Computed values

When the cleavage of the Si–Si bond in the Si cluster model Si(OH)3-SiH3 by aqueous OH⁻ (1 further explicit water, etchant at 1 mol/L, associative path) is calculated with DLPNO-CCSD(T)/CBS//B3LYP-D4 plus ωB97M-V/SMD solvation (remark: this method missed its lab check; the change with temperature is unreliable; with so few waters the separated reactants lie too high, so the etchant seems too reactive), the log10 of the pseudo-first-order Eyring rate constant per bond in s⁻¹ at 80 °C and 1 mol/L etchant is 5.1. When Si-N hydrolysis in Si(NH2)3-NH2 (SiN cluster model, aqueous, F⁻-assisted) (3 additional explicit H₂O, etchant at 1 mol L⁻¹, associative reaction path) is calculated with LC-ωPBE-D3(BJ)/SMD//B3LYP-D4 (remark: this method missed its lab check; the change with temperature is unreliable; ωB97M-V's Si-N barriers are far below those from measured etch rates), the log10 of the pseudo-first-order Eyring rate constant per bond in s⁻¹ at 80 °C and 1 mol/L etchant is -2.4. We ran LC-ωPBE-D3(BJ)/SMD//B3LYP-D4 on the aqueous cleavage of the Si-O bond of Si(OH)2-O in the ring Si(OH)2O(SiH2O)4 (a cluster model of SiO2) by F⁻ (3 additional explicit H₂O, etchant at 1 mol L⁻¹, associative reaction path) (remark: this method missed its lab check; the change with temperature is unreliable) and found that its log10 of the pseudo-first-order Eyring rate constant per bond in s⁻¹ at 80 °C and 1 mol/L etchant is 1.3. We ran LC-ωPBE-D3(BJ)/SMD//B3LYP-D4 on the aqueous cleavage of the Si-Ge bond of Si(OH)3-GeH3 (a cluster model of SiGe) by OH⁻ (3 further explicit waters, etchant at 1 mol/L, associative path) (remark: this method missed its lab check; the change with temperature is unreliable; ωB97M-V's barriers for Ge and SiGe are far above those from measured etch rates) and found that its log10 of the pseudo-first-order Eyring rate constant per bond in s⁻¹ at 80 °C and 1 mol/L etchant is 4.5. We ran LC-ωPBE-D3(BJ)/SMD//B3LYP-D4 on NH3-promoted Si–N hydrolysis of the silicon nitride model cluster Si(NHSiH3)2(OH)-NHSiH3 in water (3 additional explicit H₂O, etchant at 1 mol L⁻¹, associative reaction path) (remark: this method missed its lab check; the change with temperature is unreliable; ωB97M-V's Si-N barriers are far below those from measured etch rates) and found that its log10 of the pseudo-first-order Eyring rate constant per bond in s⁻¹ at 80 °C and 1 mol/L etchant is 0.9. When the aqueous cleavage of the Si-Cl bond of Si(OSiH3)3-Cl (a cluster model of SiO2 with leftover Cl) by OH⁻ (3 further explicit waters, etchant at 1 mol/L, direct path with no adduct) is calculated with LC-ωPBE-D3(BJ)/SMD//B3LYP-D4 (remark: this method missed its lab check; the change with temperature is unreliable), the log10 of the pseudo-first-order Eyring rate constant per bond in s⁻¹ at 80 °C and 1 mol/L etchant is 3.2. When the reaction of OH⁻ with the cyclic SiF2O(SiH2O) cluster in water (strained SiO2 model, breaking the Si–O bond of SiF2-O) (3 additional explicit H₂O, etchant at 1 mol L⁻¹, associative reaction path) is calculated with DLPNO-CCSD(T)/CBS//B3LYP-D4 plus ωB97M-V/SMD solvation (remark: this method missed its lab check; the change with temperature is unreliable; rough, as its top isn't a saddle), the log10 of the pseudo-first-order Eyring rate constant per bond in s⁻¹ at 80 °C and 1 mol/L etchant is 5.9. When the aqueous cleavage of the B-N bond of B(OH)2-NHSiH3 (a cluster model of SiBN) by HF (3 further explicit waters, etchant at 1 mol/L, associative path) is calculated with DLPNO-CCSD(T)/CBS//B3LYP-D4 plus ωB97M-V/SMD solvation (remark: this method missed its lab check; the change with temperature is unreliable), the log10 of the pseudo-first-order Eyring rate constant per bond in s⁻¹ at 80 °C and 1 mol/L etchant is -0.7. We ran PBE0-D3(BJ)/SMD//B3LYP-D4 on the aqueous cleavage of the Si-H bond of Si(GeH3)2(OH)-H (a cluster model of SiGe) by HF2⁻ (3 further explicit waters, etchant at 1 mol/L, associative path) (remark: this method missed its lab check; the change with temperature is unreliable) and found that its log10 of the pseudo-first-order Eyring rate constant per bond in s⁻¹ at 80 °C and 1 mol/L etchant is 1.7. When In–P bond cleavage in In(OH)2(H2O)-PH2 (a cluster model of InP) by HBr in aqueous solution (reactants plus 3 explicit H2O, preformed etchant complex conc. 1 M, incoming group attaches to the metal first) is calculated with LC-ωPBE-D3(BJ)/SMD//B3LYP-D4 (remark: this method missed its lab check; the change with temperature is unreliable; a lower path may exist; the metal has fewer neighbors than in many solids, so may react far more easily than its film; the metal may hold too few waters; ωB97M-V's barriers on metals are below measured ones), the log10(k_Eyring/s⁻¹) per bond at 80 °C with 1 mol/L pre-associated etchant is -5.1. When the aqueous cleavage of the Hf-N bond of Hf(NH2)3-NHHf(NH2)3 (a cluster model of a nitrogen-rich nitride of Hf) by HF (3 added explicit waters, c(etchant) = 1 mol/L, via initial addition of the new group to the metal) is calculated with ωB97M-V/C-PCM//B3LYP-D4 (remark: this method missed its lab check; the change with temperature is unreliable; the metal has fewer neighbors than in many solids, so may react far more easily than its film; the metal may hold too few waters; ωB97M-V's barriers on metals are below measured ones; forms with a further bridge, which can be much lower, were left out), the log10 of the pseudo-first-order Eyring rate constant per bond in s⁻¹ at 80 °C and 1 mol/L etchant is 4.4. When aqueous-phase Si–C bond cleavage by H2O in Si(CH2SiH3)2(OH)-CH2SiH3 (SiC or SiCO cluster model) (direct mechanism in pure water, no adduct, 3 extra explicit H2O) is calculated with LC-ωPBE-D3(BJ)/SMD//B3LYP-D4 (remark: this method missed its lab check; the change with temperature is unreliable), the base-10 logarithm of the per-bond Eyring rate (s⁻¹) in neat water at 80 °C is -16.9 and the base-10 logarithm of the per-bond Eyring rate (s⁻¹) in neat water at 160 °C is -12.8. We ran ωB97M-V/C-PCM//B3LYP-D4 on the aqueous cleavage of the Ge-Ge bond of Ge(GeH3)(OH)2-GeH3 (a cluster model of germanium) by NH3 (3 further explicit waters, etchant at 1 mol/L, direct path with no adduct) (remark: this method missed its lab check; the change with temperature is unreliable; ωB97M-V's barriers for Ge and SiGe are far above those from measured etch rates) and found that its log10 of the pseudo-first-order Eyring rate constant per bond in s⁻¹ at 80 °C and 1 mol/L etchant is -8.6. When HF-assisted hydrolysis of the Si–Ge bond in the SiGe cluster model Si(GeH3)(OH)2-GeH3 in aqueous solution (3 additional explicit water molecules, 1 M etchant, direct pathway without adduct formation) is calculated with ωB97M-V/C-PCM//B3LYP-D4 (remark: this method missed its lab check; the change with temperature is unreliable; ωB97M-V's barriers for Ge and SiGe are far above those from measured etch rates), the log10 of the pseudo-first-order Eyring rate constant per bond in s⁻¹ at 80 °C and 1 mol/L etchant is -2.2. When the aqueous cleavage of the Si-N bond of Si(OH)3-NH2 (a cluster model of silicon nitride) by acid hydrolysis with H3O⁺ (2 further explicit waters, etchant at 1 mol/L, associative path) is calculated with DLPNO-CCSD(T)/CBS//B3LYP-D4 plus ωB97M-V/SMD solvation (remark: this method missed its lab check; the change with temperature is unreliable; ωB97M-V's Si-N barriers are far below those from measured etch rates), the log10 of the pseudo-first-order Eyring rate constant per bond in s⁻¹ at 80 °C and 1 mol/L etchant is 7.4 and the log10 of the pseudo-first-order Eyring rate constant per bond in s⁻¹ at 160 °C and 1 mol/L etchant is 8.5. When HF2⁻-mediated Si–N bond breaking in the SiF3-NH2 cluster model of silicon nitride in water (3 additional explicit H₂O, etchant at 1 mol L⁻¹, associative reaction path) is calculated with r2SCAN-D4/SMD//B3LYP-D4 (remark: this method missed its lab check; the change with temperature is unreliable; another path, with a much lower barrier, may be taken instead; ωB97M-V's Si-N barriers are far below those from measured etch rates), the log10 of the pseudo-first-order Eyring rate constant per bond in s⁻¹ at 80 °C and 1 mol/L etchant is 5.7. We ran LC-ωPBE-D3(BJ)/SMD//B3LYP-D4 on the aqueous oxidation of the Si-Si bond of Si(OSiH3)3-SiH3 (a cluster model of silicon under its native oxide) by peracetic acid (explicit solvation by 3 extra waters, 1 molar etchant, oxidation in more than one elementary step) (remark: this method missed its lab check; the change with temperature is unreliable) and found that its log10 of the pseudo-first-order Eyring rate constant per bond in s⁻¹ at 80 °C and 1 mol/L etchant is -3.8. When the hydrolysis by H2O(l) of the Si–O linkage in phosphosilicate glass modeled as the SiF3-OPO(OH)2 cluster (neat H₂O, associative path, 3 added explicit H₂O) is calculated with r2SCAN-D4/SMD//B3LYP-D4 (remark: this method missed its lab check; the change with temperature is unreliable), the base-10 logarithm of the per-bond Eyring rate (s⁻¹) in neat water at 80 °C is 10.2 and the base-10 logarithm of the per-bond Eyring rate (s⁻¹) in neat water at 160 °C is 10.8. When Ge–Si bond oxidation by aqueous H2O2/HCl in the GeH2(SiH3)-SiH3 cluster model of SiGe (one-step oxidation mechanism, with 3 additional explicit waters, etchant as a preformed complex at 1 M) is calculated with LC-ωPBE-D3(BJ)/SMD//B3LYP-D4 (remark: this method missed its lab check; the change with temperature is unreliable; ωB97M-V's barriers for Ge and SiGe are far above those from measured etch rates), the log10(k_Eyring/s⁻¹) per bond at 80 °C with 1 mol/L pre-associated etchant is -12.7. When the aqueous cleavage of the P-O bond of PO(OH)2-OSi(OH)3 (a cluster model of phosphosilicate glass) by acid hydrolysis with H3O⁺ (3 further explicit waters, etchant at 1 mol/L, associative path) is calculated with LC-ωPBE-D3(BJ)/SMD//B3LYP-D4 (remark: this method missed its lab check; the change with temperature is unreliable; probably too high, as the hydronium must stay beside the bond), the log10 of the pseudo-first-order Eyring rate constant per bond in s⁻¹ at 80 °C and 1 mol/L etchant is -7.4 and the log10 of the pseudo-first-order Eyring rate constant per bond in s⁻¹ at 160 °C and 1 mol/L etchant is -5.8. We ran r2SCAN-D4/SMD//B3LYP-D4 on Si–O bond cleavage in SiF3-OSi(OH)3 (a cluster model of SiO2) by HCl in aqueous solution (3 extra explicit H2O, [preassociated etchant] = 1 M, associative mechanism) (remark: this method missed its lab check; the change with temperature is unreliable) and found that its log10(k_Eyring/s⁻¹) per bond at 80 °C with 1 mol/L pre-associated etchant is 0.2. When Al–N bond cleavage in Al(OH)2(H2O)-NHAl(OH)2(H2O) (a cluster model of AlN) by HF together with H3O⁺ in aqueous solution (reactants plus 3 explicit H2O, preformed etchant complex conc. 1 M, incoming group attaches to the metal first) is calculated with ωB97M-V/C-PCM//B3LYP-D4 (remark: this method missed its lab check; the change with temperature is unreliable; the metal has fewer neighbors than in many solids, so may react far more easily than its film; the metal may hold too few waters; ωB97M-V's barriers on metals are below measured ones; forms with a further bridge, which can be much lower, were left out), the log10(k_Eyring/s⁻¹) per bond at 80 °C with 1 mol/L pre-associated etchant is 1.2. We ran PBE0-D3(BJ)/SMD//B3LYP-D4 on the aqueous cleavage of the Si-C bond of Si(OH)3-CH(SiH3)2 (a cluster model of SiC or SiCO) by HF2⁻ (3 further explicit waters, etchant at 1 mol/L, associative path) (remark: this method missed its lab check; the change with temperature is unreliable) and found that its log10 of the pseudo-first-order Eyring rate constant per bond in s⁻¹ at 80 °C and 1 mol/L etchant is -6.1. We ran r2SCAN-D4/SMD//B3LYP-D4 on the aqueous cleavage of the Si-O bond of Si-OH at a corner of the cube Si8O12, whose other corners bear H (a cluster model of SiO2) by HF with H3O⁺ (3 extra explicit H2O, [preassociated etchant] = 1 M, associative mechanism) (remark: this method missed its lab check; the change with temperature is unreliable) and found that its log10(k_Eyring/s⁻¹) per bond at 80 °C with 1 mol/L pre-associated etchant is 0.9. When the splitting of the silicon model compound SiH(OH)2-SiH3 at the Si-Si bond by the F⁻ anion in water (3 additional explicit H₂O, etchant at 1 mol L⁻¹, associative reaction path) is calculated with DLPNO-CCSD(T)/CBS//B3LYP-D4 plus ωB97M-V/SMD solvation (remark: this method missed its lab check; the change with temperature is unreliable), the log10 of the pseudo-first-order Eyring rate constant per bond in s⁻¹ at 80 °C and 1 mol/L etchant is 4.8. We ran r2SCAN-D4/SMD//B3LYP-D4 on Ge–Si bond cleavage in GeH2(SiH3)-SiH3 (a cluster model of SiGe) by H3PO4 in aqueous solution (3 additional explicit water molecules, 1 M etchant, direct pathway without adduct formation) (remark: this method missed its lab check; the change with temperature is unreliable; ωB97M-V's barriers for Ge and SiGe are far above those from measured etch rates) and found that its log10 of the pseudo-first-order Eyring rate constant per bond in s⁻¹ at 80 °C and 1 mol/L etchant is -14.7 and its log10 of the pseudo-first-order Eyring rate constant per bond in s⁻¹ at 160 °C and 1 mol/L etchant is -11.4. When the aqueous cleavage of the Si-O bond of Si(C2H5)(OH)2-OSiH3 (a cluster model of a low-k film or a silane's monolayer) by OH⁻ (3 further explicit waters, etchant at 1 mol/L, associative path) is calculated with LC-ωPBE-D3(BJ)/SMD//B3LYP-D4 (remark: this method missed its lab check; the change with temperature is unreliable), the log10 of the pseudo-first-order Eyring rate constant per bond in s⁻¹ at 80 °C and 1 mol/L etchant is 1.8. We ran PBE0-D3(BJ)/SMD//B3LYP-D4 on the aqueous cleavage of the Si-Si bond of SiH2(OH)-Si(SiH3)3 (a cluster model of silicon) by HF (3 further explicit waters, etchant at 1 mol/L, associative path) (remark: this method missed its lab check; the change with temperature is unreliable) and found that its log10 of the pseudo-first-order Eyring rate constant per bond in s⁻¹ at 80 °C and 1 mol/L etchant is 3.4. When the aqueous cleavage of the Ge-H bond of GeH(GeH3)F-H (a cluster model of germanium) by water (3 further explicit waters, in pure water, associative path) is calculated with r2SCAN-D4/SMD//B3LYP-D4 (remark: this method missed its lab check; the change with temperature is unreliable; ωB97M-V's barriers for Ge and SiGe are far above those from measured etch rates), the base-10 logarithm of the per-bond Eyring rate (s⁻¹) in neat water at 80 °C is -5.5 and the base-10 logarithm of the per-bond Eyring rate (s⁻¹) in neat water at 160 °C is -3.7. We ran DLPNO-CCSD(T)/CBS//B3LYP-D4 plus ωB97M-V/SMD solvation on the aqueous oxidation of the Si-B bond of SiH2(OH)-BH3⁻ (a cluster model of boron-doped silicon) by H2O2 (3 further explicit waters, etchant at 1 mol/L, one-step oxidation) (remark: this method missed its lab check; the change with temperature is unreliable; B3LYP-D4 and ωB97M-V disagree, so the saddle may be misplaced) and found that its log10 of the pseudo-first-order Eyring rate constant per bond in s⁻¹ at 80 °C and 1 mol/L etchant is -7.0. When OH⁻-induced splitting of SiF3-OSiH3 (SiO2 model cluster) at its Si–O bond under aqueous conditions (3 additional explicit H₂O, etchant at 1 mol L⁻¹, associative reaction path) is calculated with LC-ωPBE-D3(BJ)/SMD//B3LYP-D4 (remark: this method missed its lab check; the change with temperature is unreliable), the log10 of the pseudo-first-order Eyring rate constant per bond in s⁻¹ at 80 °C and 1 mol/L etchant is 3.2. When the breaking of the Si–C bond in Si(OH)F2-CH2SiH3 (model cluster for SiC or SiCO) by aqueous HF (3 additional explicit H₂O, etchant at 1 mol L⁻¹, associative reaction path) is calculated with LC-ωPBE-D3(BJ)/SMD//B3LYP-D4 (remark: this method missed its lab check; the change with temperature is unreliable), the log10 of the pseudo-first-order Eyring rate constant per bond in s⁻¹ at 80 °C and 1 mol/L etchant is -10.4.